Computed values

Al3P8V3 (space group #146); DFT (PBEsol); net magnetic moment: 0.57 μB per atom